First-principles data

## hexagonal Al2Ni3Sc (space group P6/mmm, No. 191)
r2SCAN results
absolute value of eQV_zz/h at the nickel nucleus: 7.11 MHz
highest zero-field quadrupole resonance frequency of the Ni nuclei: 3.80 MHz
principal EFG component Vzz at the Al site: -2.69 ×10²¹ V/m²
EFG asymmetry parameter η at the Al site: 0.00
absolute value of eQV_zz/h at the aluminum nucleus: 9.55 MHz
highest zero-field quadrupole resonance frequency of the Al nuclei: 2.86 MHz

## monoclinic AgPtLa2 (space group P2_1/m, No. 11)
r2SCAN results
ħω_p (intraband, unscreened): 3.79 eV
smallest principal Drude plasma energy ħω_p: 3.01 eV
energy of the lowest-lying plasmon: 11.57 eV
plasmonic quality factor −ε1/ε2 at 633 nm: 0.38
percentage of solar radiation absorbed by an opaque slab: 42 %
visible light transmission (VLT) through a 10 nm film: 43 %